First-principles data

- Al4Sb3As (space group P-43m), K dopant on an Al site (K_Al), chemically ordered alloy, elemental reservoirs (Δμ_i = 0 for all species): HSE06 hybrid DFT (remark: not converged with the cell's size; not checked against measurements) formation energy at the VBM for charge state +1 2.73 eV
- monoclinic ZrO2 (space group P21/c), Cl on O's site, on the 4e site with 3 Zr + 1 O neighbours at a mean 2.21 Å, with the pure elements as reservoirs: HSE06 hybrid DFT (remark: a lower state may be missing; not checked against measurements) formation energy at the VBM for charge state -1 10.88 eV
- Bi3SbTe6 (space group R-3m), B dopant on a Te site (B_Te), ordered alloy, lattice site 3a, coordination shell Bi ×6 at avg. 3.26 Å, best-case growth for forming this defect, Δμ(B) = 0 eV, Δμ(Te) = -0.22 eV w.r.t. the pure elements: r²SCAN+rVV10 with HSE06 band edges (remark: not checked against measurements) formation energy at the VBM for charge state +4 2.81 eV, formation energy at the VBM for charge state +3 3.10 eV, formation energy at the VBM for charge state +2 3.47 eV, formation energy at the VBM for charge state +1 3.75 eV, formation energy at the VBM for charge state -3 4.97 eV, E_form (E_F at midgap) 3.92 eV
- 2H-WS2 (space group P63/mmc), interstitial Ti, with the pure elements as reservoirs: HSE06 hybrid DFT (remark: a lower state may be missing; a hybrid suits this metal reservoir poorly; not checked against measurements) formation energy at the VBM for charge state +2 -0.28 eV